Simulation summary

CsH (cesium hydride) in Pm-3m, No. 221, +3% biaxial strain in the (111) plane, other dimensions held; PBEsol; ⟨d_NN⟩: 3.230 Å; minimum distance from H to its nearest neighbors: 3.230 Å; longest H–X distance (X = first-shell neighbor): 3.317 Å
Zr6Ag7F31 in R-3, No. 148, +1% uniaxial strain along [11-20], other dimensions held; HSE06; ⟨d_NN⟩: 2.175 Å; minimum distance from Ag to its nearest neighbors: 2.482 Å; longest Ag–X distance (X = first-shell neighbor): 3.213 Å
CuPt4Ir3 in P4/mmm, No. 123, on the lattice of Co3Pt4Cu; r2SCAN; ⟨d_NN⟩: 2.630 Å; avg. NN distance at the Ir site (12 neighbors): 2.686 Å
Hg3Cd2S4Se in Imm2, No. 44, on the lattice of Mg2Hg3S4Se; HSE06; ⟨d_NN⟩: 2.531 Å; avg. NN distance at the Cd site (4 neighbors): 2.538 Å